Compound  Space group  Case  Theory  Remark  Result
the aqueous cleavage of the Ti-O bond of TiF3-OSi(OH)3 (a cluster model of a silicate of Ti) by H3PO4  -  3 further explicit waters, etchant at 1 mol/L, a path on which the metal first binds the new group  ωB97M-V/SMD//B3LYP-D4  this method missed its lab check; the metal has fewer neighbors than in many solids, so may react far more easily than its film; the metal may hold too few waters; ωB97M-V's barriers on metals are below measured ones; forms with a further bridge, which can be much lower, were left out  gas-phase electronic part of the Gibbs energy barrier at 25 °C 49.4 kJ/mol; continuum solvation part of the Gibbs energy barrier at 25 °C 0.8 kJ/mol; zero-point part of the Gibbs energy barrier at 25 °C 1.6 kJ/mol; thermal enthalpy part of the Gibbs energy barrier at 25 °C -1.2 kJ/mol; entropic (-TΔS) part of the Gibbs energy barrier at 25 °C 3.1 kJ/mol
zinc blende gallium phosphide  F-43m  phosphorus vacancy paired with gallium-site cadmium, charge +1, spin 1/2, about Cs symmetry, nucleus: Ga with 4 P at 2.36 to 2.39 Å, 3.68 Å from the atom with the most spin, mean of 2 alike, the lower in isotropic coupling's size of 2 such  r2SCAN on HSE06 geometries  this charge is never the stable one  net spin on the atom (in its Voronoi cell) 0.007 electrons
hexagonal La2O3(0001), initially bare, with 5.8 O per nm² each replaced by 2 F  -  reaction O(surface) + 2 HF(g) → 2 F(surface) + H2O(g), 1.20 nm² surface cell  r2SCAN+rVV10  not checked against measurements; a rebuilt layer, which a real surface needn't reach; the slab may be too thin  mean reaction energy (from zero up to this coverage) -3.40 eV; mean reaction energy (from 3.3 per nm² up to this coverage) -3.70 eV
reactant complex (RC) for the ligand-exchange reaction TaH3Cl2 + BH3 → TaH4Cl + BH2Cl in the gas phase  -  spin-zero state  r2SCAN-D4//ωB97X-D3(BJ)  not checked against measurements  enthalpy at 298 K relative to the separated reactants -213.6 kJ/mol